With HSE06 + one-dimensional multiphonon theory, we obtain for substitutional Au on the Ge site (Au_Ge) in rutile germanium(IV) oxide (total magnetic moment 0 μB for q = +1 and 1 μB for q = 0, metastable configuration at q = 0) (remark: the carrier changes its orbital on the way; other routes probably dominate; such values missed their lab check badly, and real capture can be far faster) a hole capture cross section by direct multiphonon emission at 300 K for the defect in charge state 0 of 7.4e-24 cm², a hole capture cross section by direct multiphonon emission at 150 K for the defect in charge state 0 of 6.7e-24 cm², a hole capture cross section by direct multiphonon emission at 450 K for the defect in charge state 0 of 1.1e-23 cm², a nonradiative hole capture coefficient at 300 K, direct multiphonon emission, for a centre initially in charge state 0 of 7.6e-17 cm³/s and an E_a of the hole-capture cross-section σ_p(T) around 300 K (initial charge state q = 0) of 0.02 eV.

With LDA, we obtain for AlN in the NaCl (B1) structure containing 12.5% magnesium and 12.5% hafnium on the metal sites (0 GPa, Al₃₆Mg₆Hf₆N₄₈ quasirandom supercell, single configuration) (remark: the same calculation in r2SCAN+rVV10 missed its lab check) a ΔE vs. wurtzite (B4) of 47.0 meV per formula unit.

Calculations on the V_N–F complex in V₂N (divanadium nitride) (space group P3̄1m) (energetically most favorable N site) with PBEsol on rescaled r²SCAN geometries (remark: not checked against measurements) yield a base-10 logarithm of the number of vacancies per host atom needed to bind half of the fluorine atoms at 100 °C of -19.4, a base-10 logarithm of the number of vacancies per host atom needed to bind half of the fluorine atoms at 400 °C of -11.1 and a base-10 logarithm of the number of vacancies per host atom needed to bind half of the fluorine atoms at 800 °C of -7.2.

Calculations on oxygen vacancy in amorphous gallium–zinc oxide (Ga:Zn atomic ratio 5:1) (E_F at CBM, ½O₂ as reference state, 174-atom structure no. 5) with HSE06 (remark: a learned potential made the glass; not checked against measurements; corrected for the glass's own relaxation) yield a combined formation (lowest) and long-range migration energy, E_f + E_b, in the +2 charge state of 4.79 eV.

With HSE06, we obtain for substitutional vanadium on the Al site in w-aluminium nitride (spin magnetic moments of 0 and 1 μB in charge states +2 and +1, respectively) a total mass-weighted distortion ΔQ (+2/+1) of 0.86 amu^½ Å and a maximum atomic displacement between charge states +2 and +1 of 0.08 Å.

Calculations on an O atom (bonded to 1 In, 2 Ga and 1 Zn; 3.68 Å from the defect) at interstitial H (charge -1; as H on metal; nearest metals Ga at 1.5 Å, Ga at 2.6 Å, Ga at 2.8 Å, Ga at 3.4 Å and Zn at 3.4 Å) in amorphous 1:2:1 indium-gallium-zinc oxide with r2SCAN (remark: such values missed their lab check; a learned potential made the glass; usually not the lowest form at this charge; includes a lasting rearrangement of the glass) yield an oxygen-17 quadrupolar coupling C_Q of 2.00 MHz and an asymmetry parameter η of the electric field gradient tensor of 0.60.

Calculations on a shorted MIM capacitor with a wurtzite Al₀.₆₇Sc₀.₃₃N(0001) dielectric and Pt(111) electrodes (8 cation planes thick, ordered alloy with zigzag chains of the rarer cation, fcc Pt strained to fit the film, abrupt single-domain model, polarized from bottom to top, with one added N atom in the layer of cation plane 7 from the bottom, one per 55 Å², neutral cell, planes counted from the interface that the polarization points away from) with r²SCAN+rVV10 (remark: not checked against measurements) yield a N(E_F) in cation plane 1 of 0.022 per eV per cation, a N(E_F) in cation plane 2 of 0.0027 per eV per cation, a N(E_F) in cation plane 3 of 0.00041 per eV per cation, a N(E_F) in cation plane 4 of 0.0014 per eV per cation, a N(E_F) in cation plane 5 of 0.0024 per eV per cation and a N(E_F) in cation plane 6 of 0.027 per eV per cation.

Calculations on HF₂⁻-mediated Ge–Si bond breaking with NH₄⁺ participation in the SiGe model compound Ge(OH)₃-SiH₃ in water (1 M pre-complexed etchant, +3 explicit H2O, associative route) with PBE0-D3(BJ)/SMD//B3LYP-D4 (remark: this method missed its lab check; the change with temperature is unreliable; ωB97M-V's barriers for Ge and SiGe are far above those from measured etch rates) yield a common logarithm of the transition-state theory (TST) rate per bond per second with 1 molar pre-associated etchant at 80 °C of -11.7.

With HSE06, we obtain for substitutional Hf on the Al site paired with substitutional N on the O site (Hf_Al–N_O) in α-aluminum(III) oxide (charge +1, spin 1/2, about C1 symmetry, nucleus: O with 4 Al at 1.86 to 1.98 Å, 2.66 Å from the atom with the most spin) a smallest-magnitude principal value of the ¹⁷O hyperfine tensor of 0.04 MHz, an oxygen-17 hyperfine interaction tensor eigenvalue with the middle absolute value of 0.06 MHz, a ¹⁷O A-tensor eigenvalue of largest magnitude of -10.7 MHz and a core-polarisation term of the isotropic ¹⁷O HFCC of 2.63 MHz.

Calculations on an O atom (bonded to 3 Zn; 2.94 Å from the defect) at an O vacancy holding one H (charge -1; as H on metal; the missing O was bonded to 1 Ga and 2 Zn; nearest metals Ga at 1.5 Å, Zn at 1.5 Å, Zn at 1.9 Å, Zn at 3.1 Å and Zn at 3.2 Å) in amorphous Ga-Zn oxide (Ga:Zn = 1:5) with HSE06 on r²SCAN geometries (remark: such values missed their lab check; a learned potential made the glass; it may ionize in a larger cell; metals trap two of the electrons, and in HSE06 such forms are almost never as stable as charge +1) yield an oxygen-17 quadrupolar coupling C_Q of 2.26 MHz.

With HISS, we obtain for a Ge dangling bond (backed by two Si and one Ge) with added OH near the interface of SiO2 on relaxed Si0.25Ge0.75(001) (0.9 Å into the Si0.25Ge0.75 from interface 1) (remark: one site in one model; the site was built around H, so may be tight; a lower structure may be missing; the passivant also bonds to other atoms; its rebonding leaves an atom further out short of a bond; not checked against measurements) an energy released on binding a free OH radical (positive if bound), charge +1 throughout of 3.77 eV.

With r2SCAN, we obtain for vacancy-mediated Rh diffusion in Re (rhenium) (space group P6₃/mmc) (replacing rhenium, with a rhenium-site vacancy as its partner) a Bader atomic charge of rhodium in the transition-state configuration of -0.37 e, a m_Rh at the TS of 0 μ_B, a relaxation volume ΔV_rel at the transition state of -3.1 Å3 and a shortest Rh-Re interatomic distance at the saddle point of 2.55 Å.

With optB88-vdW on rev-vdW-DF2 geometries, we obtain for an ordered monolayer of the thiol C8H18S (R-SH → RS* + ½ H2, R = octyl) on bare Al(111) (3.63 molecules per nm², 1 per cell) (remark: not checked against measurements; noisy by about 0.05 eV) a work function Φ of the uncoated substrate of 4.22 eV.

With r²SCAN ΔSCF on r²SCAN+rVV10 geometries, we obtain for an O atom (bonded to 2 H, and to W of the surface) of intact adsorbed H2O on clean (110) surface of tungsten (surface coverage 0.88 nm⁻²) (remark: its lab check passed, but had no case like this) an O 1s core-level binding energy (CLBE, Fermi-level reference, aligned to one measured peak) of 533.73 eV.

Calculations on a P-on-In antisite paired with substitutional Sn on the In site (P_In–Sn_In) in zinc-blende indium monophosphide (charge +1, atom: Sn with 4 P at 2.49 to 2.54 Å, part of the defect) with r²SCAN ΔSCF (remark: such values missed their lab check, which had only other elements; one k-point can split like atoms by about 0.3 eV) yield a Sn 3d XPS chemical shift vs. Sn on the In site (q = +1) of -0.27 eV, an initial-state Sn 3d binding-energy shift with respect to the Sn_In defect with charge +1 of -0.28 eV and a final-state contribution to the Sn 3d core-level shift relative to Sn on the In site in charge state +1 of 0.01 eV.

With optB88-vdW//rev-vdW-DF2, we obtain for the reaction HCOOH* → HCO* + OH* on Ru(0001) precovered with 3.1 Me-amd per nm² (1.59 nm² cell, Me-amd: N,N'-dimethylacetamidinate) (remark: the same calculation in rev-vdW-DF2 missed its lab check on clean surfaces' barriers; any barrier to entering the layer is left out) an E_a,app (from the gas-phase reactant) of -0.04 eV.

Calculations on a Ga atom (bonded to 4 O; 2.40 Å from the defect) at an O vacancy (charge +2; the missing O was bonded to 2 Ga and 1 Zn; nearest metals Ga at 1.8 Å, Zn at 2.3 Å, Ga at 2.4 Å, Ga at 3.1 Å and Ga at 3.1 Å) in amorphous GaZnO_x (Ga/Zn = 2/1) with r2SCAN (remark: such values missed their lab check; a learned potential made the glass) yield a ⁷¹Ga NMR quadrupolar coupling parameter C_Q of 23.9 MHz and an asymmetry parameter η of the electric field gradient tensor of 0.12.

Calculations on substitutional La on the Zr site paired with substitutional Ta on the Zr site (La_Zr–Ta_Zr) in monoclinic zirconium(IV) oxide (space group P2₁/c) (q = +1, S = 1/2, approximately C1 symmetry) with r²SCAN on HSE06 geometries (remark: a lower, rearranged state exists) yield a combined contribution of all lanthanum atoms to the net spin magnetisation of 0.02 electrons, a combined contribution of all oxygen atoms to the net spin magnetisation of 1.02 electrons, a combined contribution of all tantalum atoms to the net spin magnetisation of -0.02 electrons and a combined contribution of all zirconium atoms to the net spin magnetisation of -0.02 electrons.

Calculations on substitutional Fe on the La site (Fe_La) in A-type lanthanum sesquioxide (charge +2, spin 7/2, about Cs symmetry, nucleus: La with 7 O at 2.34 to 2.72 Å, 3.41 Å from the atom with the most spin, mean of 2 alike) with HSE06 (remark: hardly checked against measurements for such a metal; the isotropic part lacks core polarization) yield an eigenvalue of the ¹³⁹La hyperfine interaction tensor with the smallest absolute value of 3.42 MHz, a middle eigenvalue of the ¹³⁹La hyperfine interaction tensor (ordered by absolute value) of 3.55 MHz and a largest-magnitude principal value of the ¹³⁹La hyperfine tensor of 5.12 MHz.

With transition-state theory on PBEsol, we obtain for a single Sb adatom on the Ti(0001) surface (remark: the same calculation in r2SCAN+rVV10 missed its lab check on barriers; the program warned about an electronic state) a single-path hopping rate in the most favourable direction at 25 °C of 6.7e+10 s⁻¹.

With PBEsol ΔSCF on r²SCAN+rVV10 geometries, we obtain for a Hf atom (in C8H27HfN4; bonded to 4 N, and to O of the surface) of reacted Hf(NMe2)4 (turned into C8H27HfN4 (with H3 from the slab, on O)) on O/TiN(111) (1 ML in bulk-continuation N sites, 1/3 of the O present as OH) (surface coverage 0.62 nm⁻²) (remark: not checked against measurements; an idealized termination; other products may be lower; less sure for a transition metal in a compound) a ΔBE(Hf 4f7/2) + Φ(adsorbate-free surface), relative to Hf coordinated to 4 N in gaseous Hf(NMe2)4 of 0.34 eV.

With optB86b-vdW on r²SCAN geometries, we obtain for Ta impurity in RhSi (rhodium monosilicide) (space group Pnma) (chemical potentials bounded by the elemental phases or spontaneous vacancy formation, competing compounds not considered) (remark: not checked against measurements) an equilibrium activation energy for diffusion by the interstitial mechanism, relative to its most stable site (Rh-rich limit) of 4.26 eV and an equilibrium activation energy for diffusion by the interstitial mechanism, relative to its most stable site (Si-rich limit) of 4.43 eV.

Calculations on an In atom (neighbours O at 2.06, 2.14, 2.21, 2.25 and 2.26 Å; nearest metal Zn at 3.01 Å; 3.97 Å from the defect) at an O vacancy with one H 2.7 Å away (charge 0; as H on metal; the missing O was bonded to 2 In and 1 Zn; the metals nearest to the vacant site are In at 1.7 Å, Zn at 2.1 Å, In at 2.2 Å, In at 3.1 Å and Zn at 3.7 Å) in amorphous InZnO_x (In/Zn = 1/1) with LAK on r²SCAN geometries (remark: a learned potential made the glass; this form is never the stable one in HSE06) yield a N_s↑ − N_s↓ in the atom's PAW sphere of 0.001 electrons, an atomic p spin population (PAW sphere) of 0.002 electrons and a d component of the site-projected spin magnetisation (PAW sphere) of 0.001 electrons.

With TASK on r²SCAN+rVV10 geometries, we obtain for 2H-WS₂:Sb (P63/mmc, [Sb] = 7.7×10²⁰ cm⁻³, 2.08% of S sites) (layered bulk, neutral dopants in a periodic supercell, undoped r2SCAN+rVV10 lattice parameters, without SOC) (remark: the same calculation in HSE06 missed its lab check) an optical effective mass of holes m*_opt of 0.891 m₀ and an unscreened Drude plasma energy of 1.09 eV.

With rev-vdW-DF2, we obtain for the band of the antisymmetric C-H stretch of CH3 bonded to N (the higher in wavenumber of 2 such; 4 modes per cell) at the reacting site after the step O-H* + Hf(NMe2)4 → O-Hf(NMe2)3* + HNMe2 on 4H-SiC(0001), with one OH on each top Si atom (1.0 nm² cell) (remark: an idealized termination; the product may have lower forms) a d_avg of the bonds involved in the stretching mode of 1.102 Å.

Calculations on a Si monovacancy near the interface between Al₂O₃ and Si(001) (8.6 Å into the Si from interface 2, the lower (001) face of Si against Al2O3, at a site bonded to 4 Si) with TASK (remark: one site in one model; one charge is only metastable; a broken-symmetry spin state; the same calculation in HSE06 missed its lab check) yield a thermodynamic transition level ε(+1/0) relative to the Si valence band maximum of -0.08 eV.

With LDA, we obtain for Pca2₁ Hf₀.₅Zr₀.₅O₂ with 12.5% Ti on the cation sites (film orientation (111), -2% biaxial strain, single quasi-random Hf₁₄Zr₁₄Ti₄O₆₄ supercell, lowest unconstrained path located for switching 32 formula units) (remark: not checked against measurements) a ferroelectric switching barrier of 19.3 meV per formula unit.

With HSE06 ΔSCF on r²SCAN+rVV10 geometries, we obtain for a Si atom (bonded to 2 H and 2 Cl, and to O of the surface) of intact adsorbed SiH2Cl2 on hydroxylated anatase TiO2(001), with 4.7 terminal OH per nm² (coverage 0.78 per nm²) (remark: its lab check passed, but had no case like this; the real surface's full reconstruction is left out; partly dissociated, with a bond stretched by over 18%) a Si 2p3/2 core-level binding energy (CLBE, from the surface's pre-adsorption vacuum level, aligned to one measured peak) of 107.81 eV.

With RPBE at r²SCAN's lattice, we obtain for substitutional Sc on the Ga site paired with a N self-interstitial (Sc_Ga–Nᵢ) in wurtzite gallium mononitride (charge state +2, Cs symmetry) a length of the defect's N-N bond of 1.194 Å.

With B3LYP-D4/C-PCM, we obtain for the 3rd TS for Si-N cleavage with HF₂⁻(aq) as the etching species and the SiF₃-NHBH₂ cluster standing in for SiBN (3 further explicit waters, etchant at 1 mol/L, associative path; at this point: Si-O forms and Si-N breaks) an interatomic distance r(Si-N) for the bond to the departing group of 2.373 Å and an imaginary frequency magnitude of 123 cm^-1.

Calculations on single Fe atom on free-standing monolayer 1H-MoSe₂ with a V_MoSe3 vacancy complex (one Mo and three neighbouring Se, cut from the upper face) (transition state for permeation through the layer) with r²SCAN+rVV10 yield an energy cost of deforming the sheet of 0.70 eV.

With r²SCAN on HSE06 geometries, we obtain for Mg on B's site next to interstitial H in BN (space group F-43m) (charge -1, spin 1/2, about C3v symmetry, nucleus: Mg with 1 H at 1.67 Å and 4 N at 1.80 to 1.85 Å, part of the defect, 1.67 Å from the atom with the most spin) (remark: this charge is never the stable one) an e²qQ/h for ²⁵Mg of -11.7 MHz and a Voronoi atomic spin population ρ of 0.015 electrons.